DFT results

Crystal  Space group  Case  Theory  Remark  Result
CrSBr  Pmmn  at 6 gigapascals  rev-vdW-DF2  -  longest Cr–neighbour distance in the first coordination sphere 2.457 angstrom; volume change -13.37 %
CrTi2Zr2N5  Immm  +3% strain applied along the [100] axis  DFT-PBEsol  -  longest Cr–neighbour distance in the first coordination sphere 2.173 angstrom; average Poisson strain -0.727 %
CrMoW2C4  Pmm2  -  DFT-PBEsol  -  longest Cr–neighbour distance in the first coordination sphere 2.120 angstrom
CrInBr3  P2_1/c  (001) in-plane biaxial strain of -1%  rev-vdW-DF2  -  longest Cr–neighbour distance in the first coordination sphere 2.565 angstrom; lattice strain perpendicular to the (001) planes 1.180 %
CoCrO4  Cmcm  +2.4% biaxial strain in the (010) plane  DFT-PBE  doubtful  longest Cr–neighbour distance in the first coordination sphere 1.775 angstrom; lattice strain perpendicular to the (010) planes -6.517 %
Fe4Cr  C2/m  +2.4% strain applied along the [001] axis  DFT-PBEsol  doubtful  longest Cr–neighbour distance in the first coordination sphere 2.477 angstrom; average Poisson strain -0.566 %
NbCrS4  Cmmm  (001) in-plane biaxial strain of -2.25%  DFT-PBEsol  -  longest Cr–neighbour distance in the first coordination sphere 2.300 angstrom; lattice strain perpendicular to the (001) planes 2.107 %
Fe7Cr5Y  Imm2  (001) in-plane biaxial strain of -1%  DFT-PBEsol  -  longest Cr–neighbour distance in the first coordination sphere 2.593 angstrom; lattice strain perpendicular to the (001) planes 0.712 %
Na3Cr3GeO8  P2/m  -2% uniaxial strain along [010]  DFT-PBEsol  -  longest Cr–neighbour distance in the first coordination sphere 2.009 angstrom; average Poisson strain 0.446 %
CuCo2CrO4  C2/m  -0.5% biaxial strain in the (001) plane  DFT-PBEsol  -  longest Cr–neighbour distance in the first coordination sphere 1.875 angstrom; lattice strain perpendicular to the (001) planes 0.546 %
Cr2NbSi6  C222  -  DFT-PBE  -  longest Cr–neighbour distance in the first coordination sphere 2.681 angstrom
CrInNa2O4  C2/m  (001) in-plane biaxial strain of -0.75%  DFT-PBE  -  longest Cr–neighbour distance in the first coordination sphere 2.067 angstrom; lattice strain perpendicular to the (001) planes 0.405 %